## HfZrS<sub>2</sub>Se<sub>2</sub>, 2D slab
PBE results
lattice constant a: 3.725 Å
lattice constant b: 6.445 Å
mean distance to the nearest neighbour: 2.598 Å
height between the outermost atoms: 3.029 Å
shortest distance from Se to its first shell of neighbours: 2.688 Å
longest distance from Se to its first shell of neighbours: 2.713 Å